{"compound": "monoclinic ZrO2", "space_group": "P21/c", "method": "rev-vdW-DF2", "remark": "not checked against measurements", "heat of formation at 298 K from solid zirconium and O2 gas at 1 bar, with harmonic phonons [eV/atom]": -3.609}
{"compound": "C14 HfAl2", "space_group": "P63/mmc", "method": "RPBE//rev-vdW-DF2", "ΔHf(298 K), harmonic approximation [eV/atom]": -0.433}
{"compound": "Ir4Si5", "space_group": "P21/m", "method": "rev-vdW-DF2", "ΔHf(298 K), harmonic approximation [eV/atom]": -0.626}
{"compound": "titanium(III) fluoride (TiF3)", "space_group": "Pm-3m", "method": "rev-vdW-DF2", "remark": "not checked against measurements; open d shells are described poorly without a U", "heat of formation at 298 K from solid titanium and F2 gas at 1 bar, with harmonic phonons [eV/atom]": -3.418}